Computed values

W(110), with half a layer of O in threefold hollows (2×1), recoil ejection of W from the surface, kick along the outward normal to the W atom, which has 10 W-W and 1 W-O bonds to the surface and lies 1.20 Å below the highest atom, 1.13 nm² cell at 0 K, one trajectory after a recoil of 11.22 eV | r2SCAN molecular dynamics | atomic-sphere magnetic moment of the W at t = 16.01 fs 0.00 μB | atomic-sphere magnetic moment of the W at t = 33.68 fs 1.16 μB | atomic-sphere magnetic moment of the W at t = 51.68 fs 2.18 μB | atomic-sphere magnetic moment of the W at t = 72.68 fs 3.03 μB | atomic-sphere magnetic moment of the W at t = 96.68 fs 3.44 μB | atomic-sphere magnetic moment of the W at t = 123.68 fs 3.86 μB